First-principles data

At the PBEsol ΔSCF on r²SCAN geometries level, Hf on Zr's site next to Si on Zr's site in monoclinic ZrO2 (P21/c) (charge 0, atom: Si with 4 O at 1.64 to 1.71 Å, part of the defect) (remark: such values missed their lab check; the frozen core may make Si's shifts 10 to 20% too large) shows a Si 2p BE shift referenced to the silicon-on-zirconium defect with charge 0 of 0.03 eV. According to r2SCAN, NbAl3 intermetallic (I4/mmm) (D0₂₂, ideal shear in the (001)[010] system, relaxed (other stresses zero)) has a strain along the plane normal under 1.4% shear of 0.0 %, a strain along the plane normal under 3.5% shear of 0.1 %, a strain along the plane normal under 7% shear of 0.4 %, a strain along the plane normal under 10.5% shear of 0.9 %, a strain along the plane normal under 14% shear of 1.6 % and a strain along the plane normal under 17.5% shear of 2.4 %. According to DD-PBE0 on HSE06 geometries, the C–Ba complex (C_O–Ba_Hf) in monoclinic HfO2 (charge +1, spin 1/2, on the O site with 3 Hf at a mean 2.08 Å, about C1 symmetry, nucleus: C with 2 O at 1.40 to 1.42 Å and 2 Hf at 2.37 to 2.46 Å, part of the defect and with the most spin) (remark: this charge is never the stable one) has an isotropic ¹³C hyperfine coupling constant of 105 MHz, a ¹³C anisotropic hyperfine parameter b (A∥ = a + 2b) of 67.9 MHz and an atomic spin population (Voronoi partitioning) of 0.623 electrons. According to PBEsol ΔSCF on r²SCAN+rVV10 geometries, an F atom (in F5Mo; bonded to Mo, and to Y of the surface) of reacted MoF6 (split into F5Mo (on O and Y) and F (on Y)) on Y2O3(111) (bixbyite, clean surface) (adsorbed at an areal density of 0.52/nm²) (remark: not checked against measurements; other products may be lower; less sure, as electrons probably drifted into a level that the hole pulls down) has a F 1s BE shift (reference: F attached to Mo in MoF6 vapor) of -2.82 eV. According to PBEsol ΔSCF on r²SCAN geometries, the Si–Cl complex (Si_C–Cl_C) in 4H-SiC (P63mc) (4H polytype, charge +1, on the C site with 4 Si at 1.88 to 1.90 Å and the C site with 4 Si at 1.89 Å, atom: Cl with 4 Si at 2.23 to 2.65 Å, part of the defect) (remark: such values missed their lab check, which had only other elements) has a Cl 2p BE shift referenced to the chlorine-on-carbon defect with charge +3 of -1.19 eV. At the r²SCAN on HSE06 geometries level, the Hf–C complex (Hf_Si–C_Si) in alpha-quartz SiO2 (P3221) (charge +1, spin 1/2, about C1 symmetry, nucleus: Hf with 4 O at 1.89 to 2.04 Å, part of the defect, 2.94 Å from the atom with the most spin) shows an atomic spin population (Voronoi partitioning) of -0.002 electrons. At the PBEsol on HSE06 geometries level, As on N's site next to As on N's site in wurtzite GaN (P63mc) (charge +1, spin 1/2, about Cs symmetry, nucleus: Ga with 4 N at 1.93 to 1.95 Å, 5.05 Å from the atom with the most spin, mean of 2 alike) (remark: the isotropic part lacks core polarization) shows an A_iso(⁶⁹Ga) of 19.6 MHz and an anisotropic part (A∥ − a_iso)/2 of the ⁶⁹Ga hyperfine interaction of 3.28 MHz. According to r²SCAN+rVV10, the etch step (*Ge)GeH2(OH) + HF(g) → *GeH + GeH2F(OH)(g) (HF breaking the last Ge-Ge back bond) on Ge(111), with one H on each top Ge atom (1.25 nm² cell) (remark: its k-points omit Γ, so the gap may be too wide) has a slab LUMO energy vs. vacuum after reaction, with any gas-phase product removed of -3.20 eV. At the r2SCAN level, a Zn atom (neighbours O at 1.87, 1.93 and 1.95 Å; nearest metal Zn at 2.69 Å; 4.74 Å from the defect) at an O vacancy holding one H (charge 0; as H on metal; the missing O was bonded to 1 In and 2 Zn; nearest metals Zn at 1.8 Å, Zn at 1.9 Å, In at 2.7 Å, Zn at 3.2 Å and Zn at 3.7 Å) in amorphous In-Zn oxide (In:Zn = 1:1) (remark: not checked against measurements; a learned potential made the glass; the isotropic part lacks core polarization; this form is never the stable one in HSE06) shows a Fermi contact term a_iso for ⁶⁷Zn of -2.5 MHz, a smallest-magnitude principal value of the ⁶⁷Zn hyperfine tensor of -7.6 MHz, a principal ⁶⁷Zn HFCC (middle in magnitude) of -8.1 MHz and a principal ⁶⁷Zn hyperfine coupling constant of largest magnitude of 8.2 MHz. According to r²SCAN molecular dynamics, the recoil ejection of AlBr from the surface of initially clean Al(110) surface with Br at a coverage of 1.1 × 10¹⁴ cm⁻² (single trajectory, recoil energy 2.765 eV, whole AlBr group kicked along the outward surface normal, 7 Al–Al bonds to the surface, group's Al atom 2.32 Å below the topmost atom, 0.90 nm² cell, 0 K) has a max. displacement in the slab as the AlBr group gets clear of 0.14 Å. According to rev-vdW-DF2//r²SCAN+rVV10, the removal of one surface atom as InCl3(g) on initially bare C-type (bixbyite) In2O3(111) after HCl adsorption to a surface coverage of 6.8 per square nanometer (1.78 nm² supercell) (remark: not checked against measurements; a rebuilt layer, which a real surface needn't reach; an upper bound) has an E_removal (easiest site found, any ligands from the surface) of 1.85 eV. At the HSE06 level, the Ta–Mg complex (Ta_Hf–Mg_Hf) in ordered Hf0.5Zr0.5O2 (Pc) (ordered phase of the alloy, minimum-energy defect configuration at each q) (remark: not checked against measurements) shows a formation enthalpy change ΔH_f of the defect (q = -1, E_F = E_VBM) at -1.5% hydrostatic volumetric strain of -42 meV, a formation enthalpy change ΔH_f of the defect (q = -1, E_F = E_VBM) at +1.5% hydrostatic volumetric strain of 30 meV, a ΔE_form (-2% biaxial strain, (001) plane, q = -1, E_F at VBM) of -162 meV, a ΔE_form (+2% biaxial strain, (001) plane, q = -1, E_F at VBM) of 35 meV, a ΔE^f (q = -1, E_F = E_v, σ ∥ [100], ε = -1%) of -32 meV and a ΔE^f (q = -1, E_F = E_v, σ ∥ [100], ε = +1%) of 18 meV. According to LDA, antipolar Pbca-HfO2 with 12.5% of the host cations replaced by yttrium and 3.12% of the oxygen sites left vacant to compensate (in-plane lattice fixed to the polar phase's (111) plane at 0% biaxial strain, most stable orientation of this phase, one Hf28Y4O62 special quasirandom structure) (remark: not checked against measurements) has a calculated VBM–CBM gap (counting any defect levels) of 3.87 eV. At the r²SCAN ΔSCF level, a Ga atom (neighbours O at 1.84, 1.85 and 1.86 Å; H at 1.58 Å; nearest metal Ga at 3.00 Å; 1.58 Å from the defect) at interstitial H (charge -1; as H on metal; nearest metals Ga at 1.6 Å, Zn at 1.9 Å, Ga at 3.0 Å, Ga at 3.2 Å and Ga at 3.2 Å) in amorphous Ga-Zn oxide (Ga:Zn = 5:1) (remark: not checked against measurements; a learned potential made the glass; usually not the lowest form at this charge; without the cell's charged background, about 0.2 eV higher per unit of positive charge) shows a core-electron binding energy shift ΔCEBE of Ga 2p from the Ga mean in the defect-free film of 0.27 eV. According to LAK on r²SCAN geometries, an O atom (bonded to 2 Ga and 1 Zn at 1.82 to 1.98 Å) (the lower in coupling of 2 such) in amorphous Ga-Zn oxide (Ga:Zn = 2:1) (defect-free, quenched sample 8) (remark: such values missed their lab check; a learned potential made the glass) has a ¹⁷O QCC (C_Q) of 4.90 MHz. At the r²SCAN+rVV10//rev-vdW-DF2 level, the reaction Si2H6* → SiH3SiH2* + H* on Si-terminated CoSi2(111) precovered with 1.3 iPr-amd per nm² (1.49 nm² cell, iPr-amd: N,N'-diisopropylacetamidinate) (remark: not checked against measurements) shows an energy change of the surface reaction, each species adsorbed on its own of -1.35 eV.